First-principles data

Compound; Symmetry; System; Theory; Remark; Result
amorphous Ga-Zn mixed oxide with a molar Ga-to-Zn ratio of 1:2; -; "O atom (bonded to 4 Zn; 3.56 Å from the defect) at an O vacancy holding one H (charge -1; as H on metal; the missing O was bonded to 2 Ga and 1 Zn; nearest metals Zn at 1.6 Å, Ga at 1.8 Å, Zn at 3.0 Å, Ga at 3.2 Å and Zn at 3.3 Å)"; LAK on r2SCAN geometries; "such values missed their lab check; a learned potential made the glass; metals trap two of the electrons, and in HSE06 such forms are almost never as stable as charge +1"; ¹⁷O quadrupole coupling constant (C_Q) 4.17 MHz
clean (111) facet of bixbyite-structured In₂O₃; -; "surface O atom (bonded to 4 In; 1.8 Å below the surface's top heavy atom; one of 12 alike)"; r2SCAN on r2SCAN+rVV10 geometries; -; "Bader atomic charge q(O) in the electronic ground state -1.28 e; atoms-in-molecules (AIM) charge on O with the core vacancy present and its charge counted -0.82 e; initial-state O 1s CLS range over like atoms (max − min) 0.76 eV"
the third transition state in the aqueous cleavage of the Ge-Si bond of Ge(SiH3)(OH)2-SiH3 (a cluster model of SiGe) by HF2⁻; -; "no further explicit waters, etchant at 1 mol/L, associative path; at this point: 2 H transfers"; ωB97M-V/SMD//B3LYP-D4; -; "net atomic charge of the germanium centre from intrinsic atomic orbitals 1.37 e; leaving-silicon IAO charge -0.10 e"
a-HfO₂ (initially 6.7 OH/nm²) with 1.7 OH/nm² replaced by Br; -; reaction OH(surface) + HBr(g) → Br(surface) + H2O(g), surface unit cell of 1.20 nm²; r2SCAN+rVV10; "not checked against measurements; a rebuilt layer, which a real surface needn't reach; one patch of a glass that a learned potential made"; "cumulative average reaction energy up to this coverage, starting from zero -0.62 eV; mean ΔE_rxn from 0.8 nm⁻² up to this coverage -0.50 eV"
Co at the Σ13 (510)[001] symmetric tilt grain boundary in fcc Cu; -; most stable site, one solute atom per 0.98 nm²; DFT-r2SCAN; -; "shortest Co-Cu distance from the solute 2.59 Å; Bader charge of solute Co 0.32 e; Hirshfeld magnetic moment of the cobalt solute 2.00 μ_B; V_Vor(Co solute) 14.6 Å³"
the gas-phase silylation RuCl2(CO)3 + SiH4 → Ru(SiH3)Cl(CO)3 + HCl; -; -; PBE0-D3(BJ)//ωB97X-D3(BJ); not checked against measurements; enthalpy of activation at 298 K (singlet pathway, from separated reactants) -6.6 kJ mol⁻¹
rhodium (Rh); #225; migration of a substitutional Zr impurity atom into a neighboring V_Rh, hop length 2.69 Å, hop vector (0, 0.5, 0.5) in units of the lattice vectors a, b, c; PBEsol + a wind-force scattering model; "the same calculation in r2SCAN missed its lab check; its sign is often wrong in transition metals"; electron-wind parameter K = ρZ_wind for I ∥ jump vector, counted negative when the wind drives the atom along the electron flow 68 uOhm cm
clean Co(0001); -; reaction MoO2Cl2 → MoOCl2* + O* (dissociative adsorption), surface cell area 0.84 nm²; rev-vdW-DF2//r2SCAN+rVV10; "not checked against measurements; other bonds change too"; reaction energy with the separated reactants as the zero of energy, to the product -1.78 eV
gas-phase reaction Co(CO)2(NO)(thf) → Co(CO)(NO)(thf) + CO; -; thf: tetrahydrofuran; ωB97M(2)//PBE0-D3(BJ); "this method missed its lab check; the functionals disagree widely"; BDE at 298 K 165.4 kJ mol⁻¹
one K atom on defect-free freestanding single-layer 1H-MoS₂; -; -; RPBE on r2SCAN+rVV10 geometries; the same calculation in r2SCAN+rVV10 missed its lab check; "maximum binding energy over all sites, relative to the free atom (positive = bound) 1.22 eV; ΔE_TS for atom permeation, referenced to the gas-phase atom 9.69 eV"
Ru(0001) with a quarter monolayer of atomic oxygen adsorbed at hcp hollows in a (2×2) arrangement; -; "surface Ru atom (bonded to O and 9 Ru, and to F of the adsorbate; 1.1 Å below the adsorbate-free surface's top heavy atom; one of 2 alike) beside reacted hexafluorobutadiene (split into F (on Ru) and C4F5 (on O and Ru)), adsorbed at a surface density of 0.99 × 10¹⁴ per cm²"; RPBE ΔSCF on r2SCAN+rVV10 geometries; "its lab check passed, but had no case like this; other products may be lower"; "Ru 3d5/2 XPS peak position on a Fermi-referenced binding-energy scale calibrated with one measured line 280.21 eV; Ru 3d5/2 binding energy shift relative to the substrate peak 0.21 eV"
InGaZnO₄ (amorphous, bare surface); -; N atom (bonded to N, and to Zn of the surface) of intact adsorbed N2O, adsorbed at a surface density of 0.86 × 10¹⁴ per cm²; r2SCAN ΔSCF on r2SCAN+rVV10 geometries; "its lab check passed, but had no case like this; one small patch, and a learned potential made the glass; less sure, as electrons probably drifted into a level that the hole pulls down"; N 1s BE (vs. E_vac of the adsorbate-free surface, one-point calibration to experiment) 408.21 eV
one Li atom on a free-standing 1H-WSe₂ sheet with a WSe3 vacancy complex cut from the top side, three Se neighbours of the missing W being absent; -; transition-state structure for through-plane migration across the sheet; r2SCAN+rVV10; -; "h above the central plane of the sheet -0.79 Å; Bader charge on the Li atom 0.86 e; Hirshfeld moment on Li 0.02 μ_B; total magnetization 1 μ_B; distance of closest approach between Li and Se atoms 2.39 Å; distance of closest approach between Li and W atoms 3.01 Å"
trinickel aluminide (Ni₃Al); #221; Clᵢ, another low site, Cl next to 6 Ni, host Ni displaced off the lattice sites, 1.21 Å from the nearest ideal Ni site; DFT-r2SCAN; run without spin, though r2SCAN would give the crystal moments; "Bader charge on Cl -0.72 e; volume of the Cl atom's Bader basin 12.2 Å³"
single Pt adatom at an A-type step on Pt(111); -; -; RPBE; -; adatom energy at the step bottom relative to the terrace -0.893 eV
the gas-phase reaction CH3C(O)OH + SiCl(OSiH3)3 → HCl + Si(OSiH3)3(OC(O)(CH3)); -; "second reactant: a molecular model of a chloride; surface modeled: silica"; ωB97X-D3(BJ); -; "entropy change from separated reactants to the transition state on the singlet potential energy surface at 298 K and 1 bar -223.2 J/(mol K); zero-point energy correction to the activation enthalpy from separated reactants (singlet pathway) 6.1 kJ mol⁻¹"
surface-bound CH₃NCH₂ on (210)-oriented TiSi (silicon termination, axial lengths b < c < a); -; -; rev-vdW-DF2; this method missed its lab check; "adsorption energy E_ads (negative = bound) -1.72 eV; formation energy relative to CH₄(g), NH₃(g) and H₂(g) 1.38 eV"
Ni₃Sn₂; #62; r²SCAN geometry, b < a < c setting; r2SCAN + Boltzmann transport with a constant relaxation time; this method missed its lab check on Hall coefficients for a constant mean free path; "ordinary Hall coefficient R_0 at 295 K in a weak field parallel to a (negative for electron-like carriers) 1.73 ×10⁻¹⁰ m³/C; weak-field ordinary Hall coefficient at 295 K with the magnetic field along the b axis 3.56 ×10⁻¹⁰ m³/C; low-field ordinary Hall coefficient R_H at 295 K for B ∥ c -0.867 ×10⁻¹⁰ m³/C; ordinary R_H at 295 K (low-field limit, directional average, negative if electron-like) 1.48 ×10⁻¹⁰ m³/C"
diamond cubic Si; Fd-3m; vacancy of Si next to interstitial F, charge -1, spin 1, about C3v symmetry, nucleus: Si with 4 Si at 2.36 to 2.37 Å, 2.36 Å from the atom with the most spin, mean of 6 alike; DD-PBE0 on HSE06 geometries; "rough, as it's sensitive to the k-mesh; the isotropic part lacks core polarization"; "²⁹Si isotropic hyperfine coupling constant -4.41 MHz; ²⁹Si anisotropic hyperfine parameter b (with A∥ = a + 2b) -1.71 MHz"
the gas-phase dissociation Pd(O2CH)⁻ (rearranged) → Pd + O2CH⁻; -; -; ωB97M-V//ωB97X-D3(BJ); not checked against measurements; ΔE_diss(0 K) 0.89 eV
beta-silicon carbide; -; Pt_{Si}, N_defect = 1e20 cm^-3, charge state +2, free-carrier scattering omitted; r2SCAN + T-matrix and Boltzmann transport; "this method missed its lab check on dopants that give free carriers; the defect's scattering is probably a little low"; "defect contribution to the mean phonon scattering rate at 2 THz 5.3 ns⁻¹; defect contribution to the mean phonon scattering rate at 3 THz 250 ns⁻¹; defect contribution to the mean phonon scattering rate at 4 THz 320 ns⁻¹; defect contribution to the mean phonon scattering rate at 6 THz 58 ns⁻¹; defect contribution to the mean phonon scattering rate at 8 THz 70 ns⁻¹; defect contribution to the mean phonon scattering rate at 12 THz 89 ns⁻¹"
F at the W(110)/TiN(111) coincidence interface with N-terminated TiN; -; one solute atom per 0.99 nm², with TiN strained 0.8% and -2.2% to fit a 14:13 surface-cell match at 0.8° rotation; RPBE; "the same calculation in r2SCAN missed its lab check; an idealized interface, with no sites tried inside the TiN"; Rice-Wang strengthening energy per solute atom (positive = strengthening, negative = embrittling), solute remaining on the W surface -3.15 eV
gaseous RuI4; -; name: ruthenium tetraiodide; PBE0-D3(BJ)//ωB97X-D3(BJ); "not checked against measurements; a ground state's spin is unsure"; electron affinity (adiabatic) 3.70 eV
single Cs atom on freestanding pristine monolayer HfS₂ in the 1T phase; -; -; RPBE on r2SCAN+rVV10 geometries; the same calculation in r2SCAN+rVV10 missed its lab check; maximum binding energy over all sites, relative to the free atom (positive = bound) 2.47 eV
gaseous SeH; -; name: selenium monohydride; PBE0-D3(BJ)//ωB97X-D3(BJ); this method's mean absolute error is over its lab check's limit; electron affinity (adiabatic) 2.09 eV
amorphous In-Ga mixed oxide with a molar In-to-Ga ratio of 3:1; -; "O atom (of a hydroxyl; neighbours In at 2.08 Å (which has 6 O), In at 2.17 Å (6 O), In at 2.18 Å (6 O); H at 1.058 Å; 1.06 Å from the defect) at interstitial H (charge -1; as a hydroxyl; nearest metals Ga at 2.5 Å, Ga at 2.5 Å, In at 2.5 Å, In at 2.6 Å and In at 2.7 Å)"; HSE06 ΔSCF on r2SCAN geometries; "a learned potential made the glass; metals trap two of the electrons, and in HSE06 such forms are almost never as stable as charge +1; without the cell's charged background, about 0.2 eV higher per unit of positive charge"; O 1s core-level binding energy shift relative to the O average in the defect-free film 0.77 eV
cristobalite-like germanium diselenide; #122; Sn_{Se}, chemical potentials referenced to the elemental phases; r2SCAN+rVV10 with HSE06 band edges; "not converged with the cell's size; not checked against measurements"; "E_form (E_F at midgap) 1.16 eV; favoured charge state with the Fermi energy at the middle of the band gap 0.00 e"
nickel monosilicide (NiSi); #62; carbon atoms inserted at random interstitial positions, 3.1 per 100 lattice sites, initial site selected by a machine-learning potential, static lattice, directionally averaged; PBEsol + Kubo-Greenwood; "not checked against measurements; the interstitials may not be on their most stable site; another site could change it twofold or more; many defects may have changed form on relaxing"; "ρ_0 80.2 uOhm cm; specific residual resistivity of the defects ρ_0/c 26 μΩ cm per % of sites"
Al,Sc-codoped m-Hf₀.₅Zr₀.₅O₂ (P21/c), 6.25% Al and 6.25% Sc per cation site, compensating V_O on 3.12% of O sites; -; 0 GPa, Hf₁₄Zr₁₄Al₂Sc₂O₆₂ quasirandom supercell, single configuration; r2SCAN+rVV10; -; "mean Bader net atomic charge on aluminum 2.59 e; mean Bader net atomic charge on hafnium 2.71 e; mean Bader net atomic charge on zirconium 2.68 e; mean Bader net atomic charge on scandium 2.10 e; mean Bader net atomic charge on oxygen -1.37 e"
WC-type tantalum nitride; -; Ti_{Ta}; DFT-PBEsol; "a doubtful electronic state; not checked against measurements"; "ΔE_f at a hydrostatic volume change ΔV/V_0 = -1.5% -65 meV; ΔE_f at a hydrostatic volume change ΔV/V_0 = +1.5% 57 meV; ΔE_f at -2% biaxial strain in the (001) plane -122 meV; ΔE_f at +2% biaxial strain in the (001) plane 71 meV; formation energy relative to the unstrained crystal at -1% strain under [100] uniaxial stress -15 meV; formation energy relative to the unstrained crystal at +1% strain under [100] uniaxial stress 19 meV"
clean W(110); -; "reaction IiPr → C9H15N2* + H* (by C-H scission; IiPr = 1,3-diisopropylimidazol-2-ylidene), 1.13 nm² surface unit cell"; r2SCAN+rVV10; not checked against measurements; reaction energy to the adsorbed products, relative to the separated reactants -4.52 eV
gaseous GaMe(NiPr2); -; name: (diisopropylamido)(methyl)gallium; ωB97X-D3(BJ); -; "Ga Hirshfeld charge 0.31 e; Hirshfeld (stockholder) charge of the coordinated methyl group -0.14 e; Hirshfeld charge on the diisopropylamido ligand -0.16 e; spin population (Hirshfeld) of the gallium atom 0.74; methyl Hirshfeld spin population 0.16; Hirshfeld spin population on the diisopropylamido ligand 0.10"